Q: What does LAK on r2SCAN geometries give for a Ga atom (neighbours O at 1.91, 1.95, 2.00 and 2.06 Å; H at 1.67 Å; nearest metal Zn at 2.90 Å; 1.67 Å from the defect) at an O vacancy holding two H (charge +2; as one H on metal and a hydroxyl; the missing O was bonded to 1 In, 1 Ga and 1 Zn; nearest metals Zn at 1.9 Å, Ga at 2.1 Å, In at 2.9 Å, Ga at 3.3 Å and Ga at 3.3 Å) in amorphous 1:2:1 indium-gallium-zinc oxide (remark: such values missed their lab check; a learned potential made the glass)?
A: The quadrupole interaction constant C_Q of the ⁷¹Ga nucleus is -9.4 MHz and the electric field gradient asymmetry parameter is 0.46.

Task: estimate the ωB97M-V/C-PCM//B3LYP-D4 result for OH⁻ attack, with N(CH3)4⁺, on the Si-Si bond of Si(OH)-Si in water, at a corner site of a ten-atom Si cluster capped with H that models a Si(111) surface (3 further explicit waters, etchant at 1 mol/L, its parts already together, direct path with no adduct) (remark: this method missed its lab check; the change with temperature is unreliable; a lower path may exist).
Answer: common logarithm of the transition-state theory (TST) rate per bond per second with 1 molar pre-associated etchant at 80 °C 3.2

Task: estimate the transition-state theory on rev-vdW-DF2//r2SCAN+rVV10 result for the reaction NH2(g) + H* → NH3(g) (abstraction by a radical) at a surface C atom on H-covered diamond(001)-2×1 (1.01 nm² cell) (remark: r2SCAN+rVV10 missed its lab check on barriers).
Answer: common logarithm of the barrier-crossing frequency per free site, in s⁻¹, from the gas at 1 Torr and 700 °C 4.3, common logarithm of the barrier-crossing frequency per free site, in s⁻¹, from the gas at 1 Torr and 900 °C 4.3 and common logarithm of the barrier-crossing frequency per free site, in s⁻¹, from the gas at 1 Torr and 1100 °C 4.3

Q: What does r2SCAN+rVV10 give for SiMe4 adsorbed on bare Al(111) (coverage 0.91 per nm², intact)?
A: The shortest adsorbate-surface H(ads)···Al(surf) contact (non-bonded) is 3.23 angstrom.